Calculated properties

* 3C-SiC (space group F-43m) doped with 1.5×10²¹ cm⁻³ Ti occupying 3.12% of the Si sites, periodic dopants in charge state q = 0, undoped lattice parameters from r2SCAN, w/o SOC: HSE06 on r²SCAN geometries (remark: not checked against measurements) conduction electron group velocity as a fraction of the undoped band's at the filling level for one electron per dopant atom, corrected for folding by the dopant superlattice 0.91, fraction of spectral weight remaining in the unfolded conduction band at the one-electron-per-dopant filling level 88 %, relative Ti weight in conduction-band states at the one-electron-per-dopant filling level 14 %, replaced-atom character of the undoped conduction band at the energy corresponding to a filling of one electron per dopant 2.2 %
* anatase TiO<sub>2</sub> (I41/amd) doped with Sn on 3.12% of the Ti sites (9.1×10²⁰ cm⁻³), periodic dopants in charge state q = 0, undoped lattice parameters from r2SCAN, w/o SOC: LAK on r²SCAN geometries (remark: not checked against measurements) conduction electron group velocity as a fraction of the undoped band's at the filling level for one electron per dopant atom, corrected for folding by the dopant superlattice 0.98, fraction of spectral weight remaining in the unfolded conduction band at the one-electron-per-dopant filling level 90 %, relative Sn weight in conduction-band states at the one-electron-per-dopant filling level 0.0 %, replaced-atom character of the undoped conduction band at the energy corresponding to a filling of one electron per dopant 3.0 %
* bulk InSb (F-43m) in which 1.56% of the indium sites are occupied by zinc (impurity density 2.3×10²⁰ cm⁻³), ordered neutral dopants, r2SCAN+rVV10 lattice parameters of the pristine host, spin-orbit coupling neglected: DFT-r2SCAN (remark: not checked against measurements) Fermi velocity relative to that of the undoped band, corrected for supercell zone folding 0.99, band-unfolding weight on the Fermi surface 99 %, Zn contribution to the band at the Fermi level 0.5 %, site-projected band weight at the Fermi surface (replaced atom, before doping) 0.3 %
* CdTe (F-43m) with Cl on 3.12% of the Te sites (4.5×10²⁰ cm⁻³), periodic array of neutral dopants, at the undoped r2SCAN+rVV10 lattice, no spin-orbit coupling: DFT-r2SCAN (remark: not checked against measurements) Fermi velocity relative to that of the undoped band, corrected for supercell zone folding 0.93, band-unfolding weight on the Fermi surface 77 %, Cl contribution to the band at the Fermi level 3.2 %, site-projected band weight at the Fermi surface (replaced atom, before doping) 1.7 %
* rutile GeO<sub>2</sub> (P42/mnm) containing 2.2×10²¹ cm⁻³ substitutional Cl on O sites (3.12% site fraction), periodic dopants in charge state q = 0, undoped lattice parameters from r2SCAN, w/o SOC: TASK on r²SCAN geometries (remark: not checked against measurements) Fermi velocity relative to that of the undoped band, corrected for supercell zone folding 0.91, band-unfolding weight on the Fermi surface 92 %, Cl contribution to the band at the Fermi level 3.4 %, site-projected band weight at the Fermi surface (replaced atom, before doping) 1.4 %
* GaP (F-43m) with Zn on 1.56% of the Ga sites (3.9×10²⁰ cm⁻³), periodic array of neutral dopants, at the undoped r2SCAN lattice, no spin-orbit coupling: LAK on r²SCAN geometries (remark: not checked against measurements) Fermi velocity relative to that of the undoped band, corrected for supercell zone folding 0.96, band-unfolding weight on the Fermi surface 92 %, Zn contribution to the band at the Fermi level 2.2 %, site-projected band weight at the Fermi surface (replaced atom, before doping) 0.4 %
* crystalline silicon (Fd-3m) with 3.9×10²⁰ cm⁻³ of lead impurities occupying 0.781% of the lattice sites, periodic array of neutral dopants, at the undoped r2SCAN lattice, no spin-orbit coupling: LAK on r²SCAN geometries (remark: not checked against measurements) conduction electron group velocity as a fraction of the undoped band's at the filling level for one electron per dopant atom, corrected for folding by the dopant superlattice 1, fraction of spectral weight remaining in the unfolded conduction band at the one-electron-per-dopant filling level 98 %, relative Pb weight in conduction-band states at the one-electron-per-dopant filling level 1.2 %, replaced-atom character of the undoped conduction band at the energy corresponding to a filling of one electron per dopant 0.8 %
* Zn<sub>2</sub>SnO<sub>4</sub> (P<sub>4122</sub>) doped with 3.1×10^21 cm^-3 Ce on Sn sites (25% substitution), periodic dopants in charge state q = 0, undoped lattice parameters from r2SCAN, w/o SOC: TASK on r²SCAN geometries (remark: not checked against measurements) conduction electron group velocity as a fraction of the undoped band's at the filling level for one electron per dopant atom, corrected for folding by the dopant superlattice 1.09, fraction of spectral weight remaining in the unfolded conduction band at the one-electron-per-dopant filling level 83 %, relative Ce weight in conduction-band states at the one-electron-per-dopant filling level 1.4 %, replaced-atom character of the undoped conduction band at the energy corresponding to a filling of one electron per dopant 6.4 %
* InSb (F-43m) with As on 3.12% of the Sb sites (4.5×10²⁰ cm⁻³), periodic array of neutral dopants, at the undoped r2SCAN+rVV10 lattice, no spin-orbit coupling: TASK on r²SCAN geometries (remark: not checked against measurements) conduction electron group velocity as a fraction of the undoped band's at the filling level for one electron per dopant atom, corrected for folding by the dopant superlattice 0.99, fraction of spectral weight remaining in the unfolded conduction band at the one-electron-per-dopant filling level 98 %, relative As weight in conduction-band states at the one-electron-per-dopant filling level 2.6 %, replaced-atom character of the undoped conduction band at the energy corresponding to a filling of one electron per dopant 1.6 %
* crystalline GaSb (F-43m) containing 6.25 Se_Sb impurities per hundred Sb sites (1.1×10²¹ cm⁻³), ordered neutral dopants, r2SCAN+rVV10 lattice parameters of the pristine host, spin-orbit coupling neglected: LAK on r²SCAN geometries (remark: not checked against measurements; the mass is rough, as the band is strongly mixed) Fermi velocity relative to that of the undoped band, corrected for supercell zone folding 0.92
* β-Ga2O3 (C2/m) with Pb on 4.17% of the Ga sites (1.6×10²¹ cm⁻³), periodic array of neutral dopants, site beside 6 O, at the undoped r2SCAN lattice, site symmetry m, no spin-orbit coupling: HSE06 on r²SCAN geometries (remark: not checked against measurements; another form is close in energy, and other methods may prefer it) conduction electron group velocity as a fraction of the undoped band's at the filling level for one electron per dopant atom, corrected for folding by the dopant superlattice 0.94, fraction of spectral weight remaining in the unfolded conduction band at the one-electron-per-dopant filling level 77 %, relative Pb weight in conduction-band states at the one-electron-per-dopant filling level 4.3 %, replaced-atom character of the undoped conduction band at the energy corresponding to a filling of one electron per dopant 2.1 %
* crystalline AlP (F-43m) containing 6.25 Sn_Al impurities per hundred Al sites (1.5×10²¹ cm⁻³), periodic dopants in charge state q = 0, undoped lattice parameters from r2SCAN, w/o SOC: DFT-r2SCAN (remark: not checked against measurements) Fermi velocity relative to that of the undoped band, corrected for supercell zone folding 0.92, band-unfolding weight on the Fermi surface 89 %, Sn contribution to the band at the Fermi level 15 %, site-projected band weight at the Fermi surface (replaced atom, before doping) 3.6 %
* Ia-3 phase of In<sub>2</sub>O<sub>3</sub> in which selenium substitutes for 6.25% of the indium atoms (1.9×10²¹ dopants per cm³), ordered neutral dopants, site CN = 6 (O neighbors), undoped-host lattice (r2SCAN), site sym. 1, w/o SOC: LAK on r²SCAN geometries (remark: not checked against measurements; another form is close in energy, and other methods may prefer it) Fermi velocity relative to that of the undoped band, corrected for supercell zone folding 0.88, band-unfolding weight on the Fermi surface 83 %, Se contribution to the band at the Fermi level 3.5 %, site-projected band weight at the Fermi surface (replaced atom, before doping) 3.4 %
* R3m InGaZnO<sub>4</sub> with Hf substituted for 4% of the In atoms (4.9×10²⁰ cm⁻³), Ga, Zn in separate layers, ordered array of neutral dopants, undoped-host r2SCAN cell, site point group 3m, SOC off: DFT-r2SCAN (remark: not checked against measurements; another form is close in energy, and other methods may prefer it) Fermi velocity relative to that of the undoped band, corrected for supercell zone folding 0.99, band-unfolding weight on the Fermi surface 99 %, Hf contribution to the band at the Fermi level 0.4 %, site-projected band weight at the Fermi surface (replaced atom, before doping) 1.2 %